{"compound": "α-quartz silicon dioxide", "system": "H_i-F_i associate, charge -1, spin 1/2, about C1 symmetry, nucleus: O with 2 Si at 1.60 to 1.62 Å, 2.57 Å from the atom with the most spin, the higher in isotropic coupling's size of 2 such", "method": "r²SCAN on HSE06 geometries", "remark": "this charge is never the stable one; in a test radical the isotropic part was over 25% off the all-electron value", "¹⁷O hyperfine coupling (A_xx + A_yy + A_zz)/3 [MHz]": -7.17, "anisotropic ¹⁷O hyperfine coupling constant b (A∥ = a + 2b) [MHz]": -2.83}